Compound & Symmetry & Case & Theory & off-center displacement of C [angstrom] \\
\hline
ZnTe & F-43m & C substitutional on Te (C_Te), charge state -2 & r2SCAN meta-GGA & 0.00 \\